Calculated properties

Formula  Symmetry  Case  Functional  Remark  Result  measured
Cd₂Hg₄S₃Se₃  Cm  -  HSE06  -  median of the energy distribution of optical transitions 4.522 eV  -
LiMgCl2Br  P21/m  (010) surface, 9.4 Å film  PBEsol  -  conduction band minimum below the vacuum level 2.36 eV  -
AlSeO4F  P-1  neutral Al vacancy (site 1 of 2), 28-atom cell  PBEsol  -  total spin moment per cell 3 Bohr magnetons; maximum spin magnetic moment on a single atom 0.526 Bohr magnetons  -
RuNiSi  P3m1  substitutional Pt impurity at the Ru site (next to 5 Ni, 3 Ru and 6 Si), 8.33% Pt substitution  HSE06  -  density of states N(E) averaged over approximately E_F ± 0.4 eV 0.384 states/eV per atom  -
NbRu₃(0001) slab  P6₃/mmc  thickness t = 4.3 Å  rMS-RPBEl  -  density of states N(E) averaged over approximately E_F ± 0.2 eV 1.255 states/eV per atom  -
PtTe  P42/mmc  (101) surface, 6.8 Å film  mBEEF  -  work function 5.37 eV  -
CuBSe₂(010) slab  Pna2₁  thickness t = 3.7 Å  HLE16  -  VBM depth below vacuum 6.72 eV  -
FeCo₅Ga₄(110) slab  P4/mmm  thickness t = 6.0 Å  HSE06  doubtful  work function 4.52 eV  -
Cs₂LiMnO₄  Cmc2₁  substitutional N impurity at the O site (site 2 of 3), 1/16 substitution  HSE06  -  unit-cell parameter a 6.003 angstrom; unit cell dimension b 12.32 angstrom; unit-cell edge length c 8.206 angstrom; average distance from the dopant site to its nearest neighbor 1.568 angstrom; relative variation of the volume per atom 0.634 %  -
Z-phase NbCrN  -  substitutional Cu impurity at the Cr site, 1/8 substitution  r2SCAN  -  unit-cell parameter a 3.010 angstrom; unit-cell edge length c 7.380 angstrom; average distance from the dopant site to its nearest neighbor 2.222 angstrom; relative variation of the volume per atom 0.402 %  -
NiTa₂S₆  -  neutral S vacancy (next to 1 Ni and 2 Ta) in a sheet, calculated in a cell of 27 atoms  r2SCAN  -  work function 5.73 eV  -
Na₂ZrTeO₆(112̄0) slab  R3̄  thickness t = 11.1 Å  HSE06  -  γ_surf 1.35 J/m²  -
Cr3N2  -  (0001) film, about 7 Å thick  BLYP  -  density of states N(E) averaged over approximately E_F ± 0.2 eV 0.972 states/eV per atom  -
CaGa₄O₇  C2/c  substitutional Hg impurity at the Ga site (site 2 of 2), 1/8 substitution  r2SCAN  -  total spin moment per cell 1 Bohr magnetons; maximum spin magnetic moment on a single atom 0.509 Bohr magnetons  -
PaP₂  P4/nmm  neutral P vacancy (5-fold site), calculated in a cell of 24 atoms  rMS-RPBEl  -  density of states N(E) averaged over approximately E_F ± 0.4 eV 1.008 states/eV per atom  -
ScCo6Ge4Si2  P6/mmm  (10-11) surface, 11.2 Å film  PBEsol  -  γ_surf 1.98 J/m²  -
Mn₅Fe₂Ni₃(110) slab  P4/mmm  thickness t = 8.1 Å  r2SCAN  -  γ_surf 2.02 J/m²  -
Au₂GeSb(112̄0) slab  R3̄m  thickness t = 4.0 Å  r2SCAN+SOC  -  work function 4.43 eV  -
MnFe₂Ni₂(0001) slab  R3̄m  thickness t = 4.0 Å  HSE06  doubtful: it includes the strain energy of another functional's geometry  γ_surf 1.72 J/m²  -
Ag4Cu  C2/m  (100) surface, 9.4 Å film  BEEF-vdW  -  density of states N(E) averaged over approximately E_F ± 0.2 eV 0.275 states/eV per atom  -
SrLaGa₂  P2₁/m  -  PBEsol  -  cell volume per atom 28.4 Å3/atom  -
MnAl  Pm3̄m  substitutional Co impurity at the Mn site, 1/16 substitution  r2SCAN  -  unit-cell parameter a 3.020 angstrom; average distance from the impurity site to the 8 nearest atoms 2.554 angstrom; relative variation of the volume per atom -1.109 %  -
ordered Hf₀.₅Ti₀.₅N(101̄0) slab  P3̄m1  thickness t = 6.2 Å  r2SCAN  -  work function 4.02 eV  -
Sc₄PdNi₂Zn(101̄0) slab  R3̄m  thickness t = 6.5 Å  vdW-DF2  -  density of states N(E) averaged over approximately E_F ± 0.2 eV 0.875 states/eV per atom  -
Zr₃TaSe₈  R3̄m  nanosheet, 1-layer slab  HSE06+D3(BJ)  -  theoretical band gap 0.00 eV  -
Sr₂CaIn₂As₄  C2/m  -  r2SCAN  -  directionally averaged hole effective mass (harmonic mean) 0.394 m0; E_mix (ref. Sr₃In₂As₄ and Ca₃In₂As₄, both C2/m) -3.308 meV/atom  -
In2PSb  P21/m  -  WC  -  density of states N(E) averaged over approximately E_F ± 0.2 eV 0.393 states/eV per atom  -
kyanite (Al₂SiO₅)  -  substitutional Ru impurity at the Si site (site 1 of 2), 1/4 substitution  HSE06  -  theoretical highest occupied to lowest unoccupied eigenvalue gap 2.857 eV  -
MoZn₃(111) slab  Pm3̄m  thickness t = 4.4 Å  MS1  -  work function 4.33 eV  -
MgSiO₃ post-perovskite  -  substitutional Cr impurity at the Si site, 25% Cr substitution  PBEsol+U  doubtful  theoretical largest energy gap near the Fermi level 1.421 eV  undoped MgSiO3 (enstatite, Pbca): band gap = 8.8 eV (300 K, normal-incidence specular reflectance)
ordered K₂PdTe₁.₅Se₀.₅  Cm  -  r2SCAN  -  elastic Debye temperature θ_D 126.2 K  -
Y6NiSn2  P-62m  Ge substituting for Sn, 1 in 6  TM  doubtful: it includes the strain energy of another functional's geometry  ΔE_sub 0.14 eV  -